Simulation summary

Formula	System	Functional	Remark	Si 2p3/2 BE (vs. E_vac of the adsorbate-free surface, one-point calibration to experiment) [eV]	ΔBE(Si 2p3/2) vs. the substrate peak [eV]
bare Si(100) p(2×2) surface with tilted dimers	surface Si atom (bonded to H and 3 Si, and to Al of the adsorbate; 0.4 Å below the adsorbate-free surface's top heavy atom) beside intact adsorbed AlHMe2, θ = 0.85 nm⁻²	PBEsol ΔSCF on r2SCAN+rVV10 geometries	its lab check passed, but had no case like this; at best metastable, as a reacted form is lower	105.15	0.81
α-cristobalite SiO2 (101) with a trimethylsiloxy grafting density of 2.4 nm⁻² and a surface OH density of 2.4 nm⁻²	surface Si atom (bonded to O and 2 C, and to Cl of the adsorbate; 1.3 Å below the adsorbate-free surface's top heavy atom) beside reacted Cl2 (split into CH3Cl (with CH3 from the slab, with no bond to the surface) and Cl (on Si)), θ = 0.61 nm⁻²	PBEsol ΔSCF on r2SCAN+rVV10 geometries	its lab check passed, but had no case like this; one of several forms of this termination; other products may be lower	106.47	-1.11